Simulation summary

| formula | space group | case | functional | calculated smallest direct gap [eV] |
|---|---|---|---|---|
| Ca2TiSnO6 | R3m, rhombohedral | on the lattice of Pb2TiSnO6 | HSE06 hybrid DFT | 4.415 |